{"compound": "Sr2N", "space_group": "R-3m", "system": "in the Ba2N lattice", "method": "TPSS", "density of states within about 0.2 eV of the Fermi level [states/eV per atom]": 0.317, "mean Fermi velocity [10⁵ m/s]": 4.912}
{"compound": "Zr2HfN3", "space_group": "Immm", "method": "DFT (LDA)", "density of states within about 0.2 eV of the Fermi level [states/eV per atom]": 0.318}
{"compound": "ScCu", "space_group": "Pm-3m", "system": "on the lattice of ScAg", "method": "DFT-PBEsol", "density of states within about 0.2 eV of the Fermi level [states/eV per atom]": 0.779, "mean Fermi velocity [10⁵ m/s]": 4.481, "shear modulus (Hill average) [GPa]": 29.66, "Young's modulus (Hill average) [GPa]": 73.52, "elastic constant C11 [GPa]": 82.46, "elastic constant C12 [GPa]": 29.31}
{"compound": "zinc-blende InBi", "method": "MS2", "remark": "doubtful", "density of states within about 0.2 eV of the Fermi level [states/eV per atom]": 0.072}
{"compound": "full-Heusler CrCo2Al", "system": "+0.8% (001) biaxial strain", "method": "DFT-PBEsol", "density of states within about 0.2 eV of the Fermi level [states/eV per atom]": 0.973, "mean Fermi velocity [10⁵ m/s]": 1.250, "spin polarisation near the Fermi level [%]": 99.44, "largest spin moment on one atom [μB]": 1.504, "energy relative to the unstrained cell [meV/atom]": 1.069, "mean in-plane stress, positive in tension [GPa]": 1.892}
{"compound": "PbWSe4", "space_group": "P2/m", "method": "rev-vdW-DF2", "density of states within about 0.2 eV of the Fermi level [states/eV per atom]": 0.356}
{"compound": "Zr4C3N", "space_group": "R-3m", "system": "in the Ti4C3N lattice", "method": "DFT-PBEsol", "density of states within about 0.2 eV of the Fermi level [states/eV per atom]": 0.164}
{"compound": "BiAlO3", "space_group": "Pmm2", "system": "at 6 GPa", "method": "DFT-PBE", "remark": "doubtful", "density of states within about 0.2 eV of the Fermi level [states/eV per atom]": 0.175}